{"compound": "K2MnP2O7", "space_group": "No. 113", "method": "r2SCAN+U", "largest site-resolved magnetic moment [μB]": 4.10, "magnetization [T]": 0.00, "energy gain of the FM state over the most stable alternative spin configuration [meV per magnetic atom]": -2}
{"compound": "Pb4O3Br2", "space_group": "P42/mcm", "method": "DFT-PBE", "E_f [eV atom⁻¹]": -1.1}
{"compound": "HBO2", "space_group": "No. 9", "method": "PBE0", "calculated Eg^dir [eV]": 9.85, "volumetric mass density [g/cc]": 2.60, "energy above the lowest-energy combination of other phases [meV atom⁻¹]": 78, "experiment": "HBO2 (metaborite, P-43n): density 2.47 g/cm³ (measured specific gravity)"}
{"compound": "LiNbO3", "space_group": "No. 67", "method": "DFT-r2SCAN", "net spin moment [Bohr magnetons per atom]": 0.0}
{"compound": "ReO3-type FeF3", "space_group": "No. 221", "method": "spin-polarised G0W0 from r2SCAN (with PBE+U's spin-orbit coupling added)", "energy separation between spin-up and spin-down conduction band minima from single-shot GW on r2SCAN with SOC [eV]": 0.00, "spin–orbit-corrected G₀W₀(r²SCAN) bandgap [eV]": 5.88, "onset of unoccupied d states measured from the conduction band bottom (G0W0+SOC, r2SCAN starting point) [eV]": 0.00}
{"compound": "C5H10N2S2", "space_group": "No. 15", "method": "r2SCAN+D4", "net spin moment [Bohr magnetons per atom]": 0.0}
{"compound": "Rb2NaCoF6", "space_group": "Fm-3m", "method": "r2SCAN+U", "volumetric mass density [g/cc]": 4.11, "energy above the lowest-energy combination of other phases [meV atom⁻¹]": -51}
{"compound": "Ag2ZnF4", "space_group": "I4/mmm", "method": "DFT-HSE06", "calculated Eg^dir [eV]": 3.49}
{"compound": "BaHgTe2", "space_group": "C2/m", "method": "r2SCAN+rVV10", "atomic volume [Å3/atom]": 39}
{"compound": "LaAuS2", "space_group": "No. 194", "method": "DFT-r2SCAN", "atomic volume [Å3/atom]": 31}
{"compound": "FeTaO4", "space_group": "C2/m", "method": "DFT-r2SCAN", "calculated Eg^dir [eV]": 2.04}
{"compound": "SOCl2", "space_group": "No. 2", "method": "DFT-HSE06", "calculated energy gap [eV]": 4.5}
{"compound": "HgAl2Te4", "space_group": "No. 121", "method": "HSEsol", "atomic volume [Å3/atom]": 31}
{"compound": "CeTc2P2", "space_group": "No. 139", "method": "DFT-PBE", "volumetric mass density [g/cc]": 7.83, "energy above the lowest-energy combination of other phases [meV atom⁻¹]": -43, "crystal binding energy relative to isolated atoms [eV atom⁻¹]": 5.96, "DOS(EF) [per eV per atom]": 0.98}
{"compound": "KMn2CuSb2", "space_group": "No. 109", "method": "DFT-r2SCAN", "maximal altermagnetic spin-splitting energy [eV]": 0.44, "mean altermagnetic band splitting [eV]": 0.112, "energy gain of the most stable altermagnetic configuration over the lowest non-altermagnetic one [meV per magnetic atom]": 3.8}
{"compound": "Ni6Ge2As", "space_group": "No. 189", "system": "non-spin-polarized", "method": "DFT-r2SCAN", "E_f [eV atom⁻¹]": -0.2}